ordered Ge$_{0.75}$Sn$_{0.25}$ (P3m1)
functional: SCAN
energy of formation: 0.08 eV per atom

Ba$_2$MnOF$_6$ (Cc)
functional: PBE+U
energy of formation: -3.45 eV per atom

GdSmB12 (P4/mmm)
functional: PBE+U
energy of formation: -0.43 eV per atom

Y$_2$InHf$_2$N$_5$ (R$\bar{3}$m)
functional: GGA-PBE
energy of formation: -1.39 eV per atom

TaCrMo$_4$N$_6$ (P3m1)
functional: DFT-LDA
remark: doubtful: it includes the strain energy of another functional's geometry
energy of formation: -1.14 eV per atom

Ge$_2$As$_2$Te$_5$ (P$\bar{3}$m1), 0% unlike-species pairs, P$\bar{3}$m1 ordering
functional: PET-OMat-S (machine-learned potential)
remark: doubtful: it includes the strain energy of another functional's geometry
energy of formation: -0.01 eV per atom

Au$_3$Ag$_2$Cu$_2$Sn$_2$ (P3m1)
functional: GGA-PBEsol
energy of formation: -0.02 eV per atom

antiperovskite tetracobalt nitride, ferromagnetic order
functional: DFT-LDA
remark: doubtful: it includes the strain energy of another functional's geometry
energy of formation: -0.03 eV per atom

NaScRu$_2$O$_6$ (I$\bar{4}$2m)
functional: SevenNet-l3i5 (machine-learned potential)
energy of formation: -1.55 eV per atom

Pb2SiC (Cm)
functional: GGA-PBEsol
energy of formation: 0.50 eV per atom

ordered HgS$_{0.5}$Se$_{0.25}$Te$_{0.25}$ (P1), 58% unlike-species pairs, P1 ordering
functional: PET-OMat-S (machine-learned potential)
energy of formation: -0.14 eV per atom

ordered CoNiGe$_{0.5}$Si$_{1.5}$ (Pm)
functional: GGA-PBEsol
energy of formation: -0.54 eV per atom

ordered PbTi$_{0.5}$Zr$_{0.5}$O$_3$ (P4/mmm)
functional: MACE-MPA-0 (machine-learned potential)
energy of formation: -2.47 eV per atom

InGa4P5 (I-4m2)
functional: revPBE+D3(BJ)
energy of formation: -0.35 eV per atom

SnBiSbSe$_4$, 2D form
functional: DFT-LDA
remark: doubtful: it includes the strain energy of another functional's geometry
energy of formation: -0.28 eV per atom

NaAsSSe (R3m)
functional: GGA-PBE
energy of formation: -0.52 eV per atom

Hg$_3$Ga (P6$_3$/mmc)
functional: DFT-LDA
energy of formation: -0.10 eV per atom

La$_2$LuTaO$_7$ (Cmmm)
functional: GGA-PBEsol
remark: doubtful: it includes the strain energy of another functional's geometry
energy of formation: -3.29 eV per atom

HfMo2Se6 (P-3m1)
functional: r2SCAN+rVV10
remark: doubtful: it includes the strain energy of another functional's geometry
energy of formation: -0.77 eV per atom

ZnGe$_2$SnO$_5$ (P3m1)
functional: DFT-LDA
remark: doubtful: it includes the strain energy of another functional's geometry
energy of formation: -1.42 eV per atom

ordered Ti$_{0.5}$Hf$_{0.5}$SSe (P3m1)
functional: optB88-vdW
remark: doubtful: it includes the strain energy of another functional's geometry
energy of formation: -1.47 eV per atom

ordered Sn$_{0.5}$Si$_{0.5}$O$_2$ (P2$_1$)
functional: GGA-PBE
energy of formation: -2.00 eV per atom

CaPt (P2$_1$3)
functional: PET-MAD-S 1.6 (machine-learned potential)
energy of formation: -0.75 eV per atom

Mg2CdZn3O6 (Cm)
functional: MACE-MPA-0+D3(BJ) (machine-learned potential)
energy of formation: -1.91 eV per atom